DFT results

According to DFT (PBEsol), Y3Co3Ge (yttrium cobalt germanide) [Cmcm] has a D(E) averaged from about 0.4 eV below to about 0.4 eV above EF of 1.095 states/eV per atom, a VRH shear modulus G of 31.45 GPa, a modulus of elasticity (Hill average) of 85.65 GPa, a Poisson's ratio from the Hill-averaged bulk and shear moduli of 0.362, a longitudinal wave velocity of the polycrystalline aggregate of 4.602 km/s and a speed of sound (shear waves, polycrystal) of 2.143 km/s.

At the DFT (PBEsol) level, intermetallic Co2RuNiCu3 [Fmm2] (ordering with I4mm symmetry, 40% of pairs unlike) shows a D(E) averaged from about 0.4 eV below to about 0.4 eV above EF of 0.962 states/eV per atom, a DOS spin polarization near EF of -28.23 %, a max. atomic spin moment ms of 1.624 μB and an energy per atom referenced to the Amm2 atomic arrangement of -26.57 meV/atom.